Formula, Method, Remark, Result
Cu(100) with a top layer of composition Cu0.75Mg0.25, r2SCAN+rVV10, the added element's arrangement is assumed, d-band centre of top-layer Cu relative to the Fermi level -2.71 eV
Ru(0001) with Cu in a quarter of its top layer, r2SCAN+rVV10, the slab's magnetism may be an artefact; the added element's arrangement is assumed, d-band centre of top-layer Cu relative to the Fermi level -2.68 eV; d-band centre of top-layer Ru relative to the Fermi level -1.52 eV
pseudomorphic monolayer of Cu on W(110), r2SCAN+rVV10, the added element's arrangement is assumed, d-band centre of top-layer Cu relative to the Fermi level -2.51 eV